ordered Cd<sub>0.2</sub>Zn<sub>0.8</sub>Se in R3m, #160 | r2SCAN meta-GGA | highest phonon frequency: 245 cm-1 | highest longitudinal phonon frequency at gamma: 245 cm-1 | mean phonon frequency: 146 cm-1 | Debye temperature of the mean phonon frequency: 281 K | widest phonon gap: 0 cm-1 | zero point energy: 27.2 meV/atom
ordered inverse spinel SnMg<sub>2</sub>O<sub>4</sub> in P4<sub>1</sub>22, #91, T = 300 K | r2SCAN meta-GGA | frequency below which heat is carried in 100 nm grains (50%): 90 cm-1 | frequency below which heat is carried in 100 nm grains (90%): 221 cm-1